{"formula": "CCHCHCCHC adsorbed on Rh(111)", "xc": "optB88-vdW//rev-vdW-DF2", "remark": "the same calculation in rev-vdW-DF2 missed its lab check", "formation energy w.r.t. CH4(g) + H2(g) [eV]": 6.37}
{"formula": "gaseous BBrI2", "case": "name: bromodiiodoborane", "xc": "CCSD(T)//ωB97X-D3(BJ)", "IP_vert [eV]": 9.47}
{"formula": "HF2⁻-induced Ge–Ge cleavage of Ge(GeH3)2F-GeH3 in water (cluster model for Ge)", "case": "3 added explicit waters, c(etchant) = 1 mol/L, along the associative path", "xc": "ωB97M-V/SMD//B3LYP-D4", "remark": "this method missed its lab check", "relative Gibbs energy of the pre-reactive complex (25 °C, separated reactants as zero) [kJ mol⁻¹]": 21.6, "Gibbs free energy of the first intermediate (adduct) relative to the separated reactants at 25 °C [kJ mol⁻¹]": 30.8, "Gibbs energy of the 2nd intermediate with respect to the infinitely separated reactants at 25 °C (bond ruptured, new group attached to the centre) [kJ mol⁻¹]": 123.5, "ΔG(separated reactants → product complex) at 25 °C [kJ mol⁻¹]": 3.7}
{"formula": "electron-attachment-induced fragmentation of vapor-phase BH2(CF3) into BH(CF3)⁻ and neutral H", "xc": "CCSD(T)//ωB97X-D3(BJ)", "remark": "not checked against measurements; a ground state's spin is unsure", "0 K thermochemical threshold energy [eV]": 3.36}
{"formula": "gas-phase conversion of TaCl5 to Ta(OOH)Cl4 via protonolysis by H2O2 with release of HCl", "xc": "ωB97X-D3(BJ)", "d(Ta-Cl) for the reacting bond of reactant 1 [Å]": 2.27, "Mayer bond order (MBO) of the reactive Ta–Cl bond in the first reactant": 1.22, "Hirshfeld charge of Ta in the first reactant [e]": 0.61, "bond distance d(H–O) (reactant 2, reacting bond) [Å]": 0.97, "MBO(H–O) for the reacting bond in the second reactant": 0.98}
{"formula": "reaction AlH2(Cp)* → AlH(Cp)* + H* on Al/Rh-terminated RhAl(110)", "xc": "RPBE//rev-vdW-DF2", "remark": "this method puts whole depositions too far uphill", "ΔE of reaction with adsorbates at infinite separation [eV]": 0.00}
{"formula": "m-hafnium oxide", "case": "substitutional ruthenium impurity at the hafnium site (RuHf), spin magnetic moments of 1 and 0 μB in charge states -1 and -2, respectively", "xc": "DFT-r2SCAN", "remark": "this method missed its lab check", "(-/2-) double acceptor level above the valence band [eV]": 3.42, "(-/2-) double acceptor level below the conduction band [eV]": 1.16}
{"formula": "amorphous InGaZnO_x (In/Ga/Zn molar ratio 3/1/2)", "case": "12 O atoms (those within 4 Å of the defect) at an O vacancy (charge 0; the missing O was bonded to 2 In and 1 Ga; nearest metals In at 1.7 Å, In at 2.3 Å, Ga at 2.4 Å, Ga at 3.1 Å and Zn at 3.5 Å)", "xc": "DFT-r2SCAN", "remark": "not checked against measurements; a learned potential made the glass; it may ionize in a larger cell", "mean O 1s ΔBE (initial state, same atoms, defective minus defect-free) [eV]": 0.01}